DFT results

When a pair of neutral Au and Hg atoms in vacuum (lowest electronic state found, classical scattering, repulsive part of the potential, vs. center-of-mass energy) is calculated with scalar-relativistic CCSD(T) (remark: not checked against measurements; less sure, as one determinant describes the pair poorly), the momentum-transfer cross section (at 300 eV) is 4.08 Å².

When Ar on Ru's site in RuAl (space group Pm-3m) is calculated with PBEsol + defect scattering theory (remark: not checked against measurements), the residual resistivity in the dilute limit is 12.4 μΩ cm per at.%.

We ran r2SCAN on interstitial iron (Fe_i) in t-HfO2 (remark: a lower state may be missing) and found that its local moment on the Fe atom (charge +6, in its PAW sphere) is 1.78 μB, its local moment on the Fe atom (charge +4, in its PAW sphere) is 1.73 μB, its local moment on the Fe atom (charge +3, in its PAW sphere) is 0.94 μB, its local moment on the Fe atom (charge +1, in its PAW sphere) is 2.87 μB and its local moment on the Fe atom (charge 0, in its PAW sphere) is 2.14 μB.

When the gas-phase dissociative ionization e⁻ + SiHMe(OEt)2 → SiMe(OEt)2 + H⁺ + 2 e⁻ is calculated with ωB97M-V//ωB97X-D3(BJ) (remark: not checked against measurements), the thermochemical threshold energy at 0 K is 17.56 eV.